Formula	Case	Method	Remark	C 1s XPS binding energy referred to the vacuum level of the surface before adsorption and calibrated to a single measured peak [eV]
am-SiO$_{2}$ with a surface OH concentration of 4.1 per nm²	C atom (in C16H41HfN4; bonded to 3 H and C; C-C 1.52 Å) of reacted Hf(NEt2)4 (turned into C16H41HfN4 (with H from the slab, on O)), coverage 0.34 per nm²	HSE06 ΔSCF on r²SCAN+rVV10 geometries	its lab check passed, but had no case like this; one small patch, and a learned potential made the glass; the surface is metastable, as it has a lower form; other products may be lower	289.19